Calculated properties

When tetragonal Pt2NCl in P-4m2 is calculated with MACE-MPA-0 (machine-learned potential), the min. optical phonon freq. at Γ (imag. as negative) is 64.96 cm⁻¹.

We ran GFN1-xTB (tight binding) on B1 AgCl (+2.4% equibiaxial strain in (111)) and found that its min. optical phonon freq. at Γ (imag. as negative) is 108.9 cm⁻¹.

We ran MACE-MPA-0 (machine-learned potential) on La2YAl3O9 in P4/mmm and found that its min. optical phonon freq. at Γ (imag. as negative) is -71.09 cm⁻¹.

When SiGe in I-4m2 is calculated with r²SCAN, the min. optical phonon freq. at Γ (imag. as negative) is 91.02 cm⁻¹.

We ran PET-MAD-S 1.6 (machine-learned potential) on tetragonal CdHgTe2 in P-4m2 (uniaxial [100] strain of +2%) and found that its min. optical phonon freq. at Γ (imag. as negative) is 26.44 cm⁻¹.

We ran PET-MAD-S 1.6 (machine-learned potential) on an atomically thin sheet of Sb2SeTe2 and found that its min. optical phonon freq. at Γ (imag. as negative) is 51.38 cm⁻¹.

When FeCoPdNi in Pmm2 is calculated with MACE-MPA-0 (machine-learned potential), the min. optical phonon freq. at Γ (imag. as negative) is 88.87 cm⁻¹.

We ran PBEsol on trigonal Sn3N4 in P31c and found that its min. optical phonon freq. at Γ (imag. as negative) is 57.05 cm⁻¹.

We ran PBEsol on tetragonal Sc5AlN6 in P4/mmm and found that its min. optical phonon freq. at Γ (imag. as negative) is 22.51 cm⁻¹.

When trigonal IrPt2Ni2Si4 in P3m1 is calculated with MACE-MPA-0 (machine-learned potential), the min. optical phonon freq. at Γ (imag. as negative) is 29.03 cm⁻¹.

We ran PET-MAD-S 1.6 (machine-learned potential) on α-Zr in P63/mmc (-3.6% biaxial strain parallel to (0001), zero out-of-plane strain) and found that its min. optical phonon freq. at Γ (imag. as negative) is 77.63 cm⁻¹.

We ran PBE on monoclinic K2LaAlTe4 in C2/m and found that its min. optical phonon freq. at Γ (imag. as negative) is 40.91 cm⁻¹.

When hexagonal KLiTe2 in P63/mmc (at a pressure of 1.5 GPa) is calculated with r²SCAN, the min. optical phonon freq. at Γ (imag. as negative) is -40.90 cm⁻¹.

We ran r²SCAN on wurtzite HgSe in P63mc (lattice parameters set to CdSe values) and found that its min. optical phonon freq. at Γ (imag. as negative) is 15.43 cm⁻¹.

We ran PET-OMat-S (machine-learned potential) on trigonal Rb2CuAsCl6 in P-3m1 and found that its min. optical phonon freq. at Γ (imag. as negative) is -53.12 cm⁻¹.

When trigonal Zn2SSe in P3m1 is calculated with PBEsol, the min. optical phonon freq. at Γ (imag. as negative) is 56.36 cm⁻¹, the one-third of the trace of the high-frequency dielectric tensor is 6.599 and the n_avg (long-wavelength limit, mean over directions) is 2.569.

When Y2GeSiO7 in Cm is calculated with SevenNet-0+D3(BJ) (machine-learned potential), the min. optical phonon freq. at Γ (imag. as negative) is 86.18 cm⁻¹.

When Hf2ZrTiO8 in P-42m (-0.75% biaxial strain in the (001) plane) is calculated with PET-OMat-S (machine-learned potential), the min. optical phonon freq. at Γ (imag. as negative) is 90.16 cm⁻¹.

We ran r²SCAN on zinc-blende AlN (uniaxial [001] strain of -1%) and found that its min. optical phonon freq. at Γ (imag. as negative) is 662.0 cm⁻¹, its one-third of the trace of the high-frequency dielectric tensor is 4.253, its n_avg (long-wavelength limit, mean over directions) is 2.062 and its signed birefringence (nε − nω) is 0.002. Measurements on unstrained AlN (wurtzite, P63mc) find a refractive index of 2.2 (300 K). Measurements on unstrained AlN (zinc blende, F-43m) find an electronic permittivity of 4.2.

We ran r²SCAN on orthorhombic Ga2AlAs3 in Imm2 (uniaxial [010] strain of +1.6%) and found that its min. optical phonon freq. at Γ (imag. as negative) is 83.52 cm⁻¹.

When orthorhombic In6Ga2Te7S in Amm2 is calculated with PET-OMat-S (machine-learned potential), the min. optical phonon freq. at Γ (imag. as negative) is -28.10 cm⁻¹.

We ran PET-OMat-S (machine-learned potential) on tetragonal Ba2BiVO6 in I4/m and found that its min. optical phonon freq. at Γ (imag. as negative) is -117.3 cm⁻¹.

When an atomically thin sheet of WMoS4 is calculated with PBEsol, the min. optical phonon freq. at Γ (imag. as negative) is 145.1 cm⁻¹.

We ran PET-MAD-S 1.6 (machine-learned potential) on an atomically thin sheet of As2S3 (uniaxial strain of +2% in the sheet plane, transverse to the shortest primitive vector, no Poisson relaxation) (remark: doubtful: it relaxed to a cell whose proportions differ from the given one's by over 8%) and found that its min. optical phonon freq. at Γ (imag. as negative) is 35.49 cm⁻¹.

When TiSi in Cmmm is calculated with PBEsol, the min. optical phonon freq. at Γ (imag. as negative) is 151.8 cm⁻¹.

We ran LDA on Cd3SeTe2 in P3m1 (at 3 GPa) and found that its min. optical phonon freq. at Γ (imag. as negative) is 20.30 cm⁻¹.

When tetragonal Au3In3N2P2 in P4mm is calculated with PET-MAD-S 1.6 (machine-learned potential), the min. optical phonon freq. at Γ (imag. as negative) is -77.81 cm⁻¹.

We ran LDA on TiRh2Al in P4/mmm and found that its min. optical phonon freq. at Γ (imag. as negative) is 114.4 cm⁻¹.

We ran MACE-MPA-0 (machine-learned potential) on trigonal GeHfCSn in P3m1 and found that its min. optical phonon freq. at Γ (imag. as negative) is -45.32 cm⁻¹.

When cubic PtPdSi in F-43m is calculated with PBE, the min. optical phonon freq. at Γ (imag. as negative) is 167.2 cm⁻¹.

When orthorhombic PbGe3Se8 in Cmmm is calculated with PET-OMat-S (machine-learned potential), the min. optical phonon freq. at Γ (imag. as negative) is -96.13 cm⁻¹.

We ran SCAN on trigonal BaAlSiH in P3m1 and found that its min. optical phonon freq. at Γ (imag. as negative) is 141.6 cm⁻¹.